When the (10-11) surface of SSn3Zr5 (P6_3/mcm, #193) is calculated with r2SCAN, the γ_surf is 1.55 J m-2.

When the (001) surface of Cu2HgGeSe2S2 (C2) is calculated with r2SCAN, the γ_surf is 0.39 J m-2.

When the (110) surface of ErPt7 (Fm-3m) is calculated with r2SCAN, the γ_surf is 1.77 J m-2.

We ran r2SCAN on the (01-11) surface of MgO2Sr (P3_121, #152) and found that its γ_surf is 1.28 J m-2.

When the (111) surface of double perovskite GdO6Sr2Ta is calculated with r2SCAN, the γ_surf is 1.17 J m-2.

We ran r2SCAN on the (01-18) surface of HfN2Sc2 (R-3m, #166) and found that its γ_surf is 1.52 J m-2.

When the (201) surface of Mo7Ti (P4/mmm, #123) is calculated with r2SCAN, the γ_surf is 3.21 J m-2.

We ran r2SCAN on the (100) surface of Fe17Ni12 (I-43m, #217) and found that its γ_surf is 2.24 J m-2.

When the (110) surface of HfIrV (Imma, #74) is calculated with r2SCAN, the γ_surf is 2.82 J m-2.

We ran r2SCAN on the (100) surface of CaPdSn (Pnma, #62) and found that its γ_surf is 1.05 J m-2.

When the (010) surface of HgMg2S3 (Cmc2_1, #36) is calculated with r2SCAN, the γ_surf is 0.47 J m-2.

When the (110) surface of Pd2SbSr2 (C2/c, #15) is calculated with r2SCAN, the γ_surf is 0.78 J m-2.